(CS2)(S12) in R-3m, No. 166 | r2SCAN+rVV10 | density 2.01 g/cm³ | energy above competing phases 65 meV/atom | cohesive energy 3.32 eV/atom
Ti2TaNbC4 in I-4m2 | GGA-PBEsol | net moment 0.0 μB per atom
TlCu3O2 in R-3m, No. 166 | r2SCAN+U+rVV10 | energy of formation -0.6 eV per atom
ZnFe2(SeO4)4 in P-1, No. 2 | r2SCAN+U | volume 17 Å³ per atom
Mg2SnGeAs4 in I-42m, No. 121 | HSE06+D3 | calculated band gap 0.7 eV
Ga2Ti5O3 in R3m, No. 160 | r²SCAN | net moment 0.0 μB per atom
Ni2Mn2Th5N9 in I4/mmm, No. 139, (114) facet | r2SCAN+rVV10 | work function 2.7 eV
PbBi2S4 in R-3m, No. 166, (0001) facet | r²SCAN | surface energy 0.0 J/m²
Fe2Pt6Be in Fm-3m, No. 225 | r²SCAN | volume 14 Å³ per atom
Sc2(CN2)3 (scandium carbodiimide) in R-3c, No. 167, (01-12) facet | G₀W₀@r2SCAN, with the vacuum from r2SCAN | electron affinity by G0W0 2.52 eV | ionisation energy by G0W0 at the most stable face 8.10 eV
CrNb10VAsTe15 in Pm, No. 6 | r²SCAN | shear modulus 34 GPa | Young's modulus 85 GPa
(H3O)CdCl2F in P-3m1, No. 164 | HSE | calculated least direct gap 5.17 eV | calculated band gap with spin-orbit coupling 5.04 eV
KLa2AsSe2 in P-3m1, No. 164, (0001) facet | r2SCAN+rVV10 (remark: may be polar) | surface energy 0.9 J/m²
W3MoS8 in P-6m2, No. 187 | HSE06+D3 | energy of formation -0.9 eV per atom
Pd3Bi2S2 in I2_13, No. 199 | r²SCAN | net moment 0.0 μB per atom
La3SnO in Pm-3m | r2SCAN+rVV10 | density 7.17 g/cm³ | energy above competing phases -13 meV/atom | cohesive energy 5.52 eV/atom | states at Fermi level 0.89 per eV per atom
V3C in Cmcm, No. 63 | r²SCAN | energy of formation -0.4 eV per atom
Zn2Be2SeS3 in P21, Li on Be's site | r2SCAN+rVV10, against HSE06's band edges | defect's acceptor level, above the valence-band top 0.39 eV | defect's deepest level, from the nearer band edge 0.39 eV
LiAg24Ca7F48 in Cm, No. 8 | HSE | calculated least direct gap 0.44 eV
CuHgZnAlTe4 in I-4, No. 82 | r2SCAN+rVV10 | energy above competing phases 3 meV/atom
Na8Sn4O11 in P1, No. 1 | HSE | calculated band gap 2.2 eV
V5O9 in P-1, No. 2 | r²SCAN | volume 11 Å³ per atom
IrGe2 in P2/m, No. 10 | r²SCAN | volume 17 Å³ per atom
Hf2SnO6 in P4_2/mnm, No. 136 | the study of doping limits (r2SCAN, against HSE06's band edges) | p-type doping limit above the valence-band top 0.79 eV | n-type doping limit below the conduction-band bottom 0.48 eV
MnSbS2Br in C2/m, No. 12 | r2SCAN+rVV10 | net moment 0.0 μB per atom
La2O in P4/mmm, No. 123 | r2SCAN+rVV10 | energy of formation -2.1 eV per atom
YPd in Pnma, No. 62 | r²SCAN | volume 22 Å³ per atom
Ag3NSeO3 in R3c, No. 161 | HSE | calculated band gap 2.0 eV
Y4RhSe3 in Cmmm, No. 65, (010) facet | RPBE | adsorption energy of N by RPBE -0.93 eV
LiLa2AgO4 in P4/mmm, No. 123, (110) facet | r²SCAN | surface energy 0.5 J/m²
Pt6Sb in P63/m, (10-11) surface | r²SCAN | surface energy 0.9 J/m²
In2SnTe in I-42d, No. 122, (110) facet | r2SCAN+rVV10 | ionization potential 4.7 eV